Simulation summary

When TaMo₂Te₅I (#59) (orbitals: I Mo Ta Te) is calculated with r2SCAN+rVV10, the theoretical smallest direct bandgap minus fundamental bandgap of an isolated layer is 0.00 eV, the monolayer ionization potential is 4.78 eV, the ΔE_vac across an isolated layer is 0.00 eV, the theoretical bandgap difference ΔE_g (isolated layer minus bulk crystal) is 0.28 eV and the 2D magnetization M_2D of a freestanding layer is 0 μB per nm².

When CuGaSe2 (P2/m) is calculated with rev-vdW-DF2, the theoretical smallest direct bandgap minus fundamental bandgap of an isolated layer is 0.00 eV, the monolayer ionization potential is 5.08 eV, the ΔE_vac across an isolated layer is 0.00 eV, the theoretical bandgap difference ΔE_g (isolated layer minus bulk crystal) is 0.40 eV and the 2D magnetization M_2D of a freestanding layer is 0 μB per nm².

We ran r2SCAN+rVV10 on BiAlS3 (Cm) and found that its theoretical smallest direct bandgap minus fundamental bandgap of an isolated layer is 0.18 eV, its monolayer ionization potential is 6.18 eV, its ΔE_vac across an isolated layer is 0.63 eV, its theoretical bandgap difference ΔE_g (isolated layer minus bulk crystal) is 0.20 eV and its 2D magnetization M_2D of a freestanding layer is 0 μB per nm².

When 2H-VSe₂ is calculated with r2SCAN+rVV10, the theoretical smallest direct bandgap minus fundamental bandgap of an isolated layer is 0.00 eV, the monolayer ionization potential is 5.92 eV, the ΔE_vac across an isolated layer is 0.00 eV, the theoretical bandgap difference ΔE_g (isolated layer minus bulk crystal) is 0.34 eV and the 2D magnetization M_2D of a freestanding layer is 10.4 μB per nm².

When Mo2TeI2 (Cmcm) is calculated with optB86b-vdW, the theoretical smallest direct bandgap minus fundamental bandgap of an isolated layer is 0.00 eV, the monolayer ionization potential is 4.36 eV, the ΔE_vac across an isolated layer is 0.00 eV, the theoretical bandgap difference ΔE_g (isolated layer minus bulk crystal) is 0.01 eV and the 2D magnetization M_2D of a freestanding layer is 0 μB per nm².

When Tl₂Ge₆S₇ (#8) is calculated with vdW-DF3-opt2, the theoretical smallest direct bandgap minus fundamental bandgap of an isolated layer is 0.08 eV, the monolayer ionization potential is 3.79 eV, the ΔE_vac across an isolated layer is 0.17 eV, the theoretical bandgap difference ΔE_g (isolated layer minus bulk crystal) is 0.26 eV and the 2D magnetization M_2D of a freestanding layer is 0 μB per nm².

We ran r2SCAN+D4 on Li₄Th₂Bi₂Te₃ (#166) and found that its theoretical smallest direct bandgap minus fundamental bandgap of an isolated layer is 0.43 eV, its monolayer ionization potential is 5.54 eV, its ΔE_vac across an isolated layer is 0.00 eV, its theoretical bandgap difference ΔE_g (isolated layer minus bulk crystal) is 0.03 eV and its 2D magnetization M_2D of a freestanding layer is 0 μB per nm².

When W₃TeS₅ (#6) is calculated with r2SCAN+rVV10, the theoretical smallest direct bandgap minus fundamental bandgap of an isolated layer is 0.00 eV, the monolayer ionization potential is 5.59 eV, the ΔE_vac across an isolated layer is 0.00 eV, the theoretical bandgap difference ΔE_g (isolated layer minus bulk crystal) is 0.85 eV and the 2D magnetization M_2D of a freestanding layer is 0 μB per nm².